Compound; Space group; System; Theory; Remark; Result
Ti; P6_3/mmc; unsupported 3.01-nm-thick nanosheet with (0001) faces, made, 13 atomic layers thick, [11-20] transport direction, T = 300 K; PBEsol on rescaled r2SCAN geometries; "not checked against measurements; functionals differ widely on its moments"; "conductance per unit width in the ballistic limit (Fermi energy shifted by -0.2 eV) 25.9 G₀/nm; conductance per unit width in the ballistic limit (Fermi energy shifted by -0.1 eV) 27.6 G₀/nm; conductance per unit width in the ballistic limit (Fermi energy shifted by +0.1 eV) 32.9 G₀/nm; conductance per unit width in the ballistic limit (Fermi energy shifted by +0.2 eV) 40.7 G₀/nm"
free-standing ZrO2 slab (parent phase: antipolar orthorhombic Pbca, orientation: (010), cation layers: 5); -; pristine surface, indexed using lattice parameters 10.1, 5.3 and 5.1 Å; LDA on r2SCAN+rVV10 geometries; "not checked against measurements; it may have no barrier to the lower form; only metastable"; "surface energy per unit area (mean of both faces) 1.80 J m-2; energy measured from that of the bulk P21/c monoclinic structure 602.7 meV per cation; magnitude of the vacuum potential step across the slab 0.00 eV"
α-Al2O3; R-3c; C on Al's site next to a vacancy of O, net spin 1 μB at charge 0 and 2 μB at charge -1; HSE06; "it has rearranged away from the named sites; one charge is never the lowest (negative U); the same atoms are lower as another defect; such values missed their lab check"; "Franck–Condon relaxation energy in charge state 0 after a vertical transition from charge state -1 2.02 eV; Franck–Condon relaxation energy in charge state -1 after a vertical transition from charge state 0 3.75 eV"
(V_O + F) complex near the interface of an amorphous Al2O3 layer on SnO(001); -; SnO side of interface 1, d = 2.7 Å; HSE06+D3(BJ); "one site in one model; shallow levels aren't counted"; q (E_VBM ≤ E_F ≤ E_CBM, SnO) 1 e
an extra Ir atom in amorphous GeSe; -; charge +2, Fermi level at mid-gap, mean over cells' lowest sites; HSE06 on r2SCAN geometries; "not checked against measurements; a learned potential made the glass; charge or spin leaves the guest in some cells"; E_sol vs. isolated Ir atom -6.83 eV
amorphous In-Ga-Zn oxide (In:Ga:Zn = 4:2:3); -; "Zn atom (bonded to 4 O; 3.64 Å from the defect) at an O vacancy with one H 3.4 Å away (charge -1; as H on metal; the missing O was bonded to 1 In, 1 Ga and 2 Zn; the metals nearest to the vacant site are In at 1.4 Å, In at 2.1 Å, In at 2.1 Å, Zn at 3.0 Å and Ga at 3.4 Å)"; r²SCAN; "not checked against measurements; a learned potential made the glass; metals trap two of the electrons, and in HSE06 such forms are almost never as stable as charge +1; without the cell's charged background, about 0.2 eV higher per unit of positive charge; with the core hole its sign may differ"; "initial-state zinc 1s core-electron binding energy minus its mean value in the film without defects 0.14 eV; initial-state Zn 1s core-level shift (CLS) from the same atom's binding energy in the pristine structure -0.13 eV"
free-standing (011) slab of polar orthorhombic (Pca21) HfO2 with 8 cation layers; -; polar along c, 1 × (2 N in place of 3 O) on each face of the 37 Å² cell; r2SCAN+rVV10; not checked against measurements; "film-center polar displacement along the bulk polar direction divided by the bulk polar displacement 49 %; magnitude of the lateral cation–anion polar displacement at the film's mid-thickness 0.188 angstrom; mid-slab polar offset of cations from anions in the direction of the positive surface 0.019 angstrom"
gas-phase conversion of TiCl4 to Ti(CH3CH2O)Cl3 via protonolysis by CH3CH2OH with release of HCl; -; -; PW6B95-D3(BJ)//ωB97X-D3(BJ); the same calculation in ωB97M-V missed its lab check on transition metals' reaction enthalpies; 298 K reaction enthalpy -21.2 kJ/mol